formula; symmetry; case; method; result
chalcopyrite CuBSe₂; -; -1.5% equibiaxial strain in (001); PET-MAD-S 1.6+D3(BJ) (machine-learned potential); "energy difference ΔE with respect to the unstrained lattice 3.327 meV per atom; average in-plane stress (σxx + σyy)/2 (tensile > 0) -2.178 GPa"
RhPd₃; Pmmn; fixed RhNi₃ cell; HSEsol; computed electronic band gap 0.00 eV